Computed values

Calculations on tetragonal PbTiO3 (space group P4mm) (-1.5% biaxial strain in the (001) plane) with r2SCANh (remark: doubtful: the step to a band edge, which was taken from another method's bands, may not hold here) yield a calculated smallest direct gap of 3.993 eV. Calculations on ordered In₀.₅Ga₀.₂₅Al₀.₂₅Sb (space group P3m1, #156) ((0001)-plane biaxial strain: +2.4%) with GGA-PBEsol yield a calculated band gap of 0.00 eV.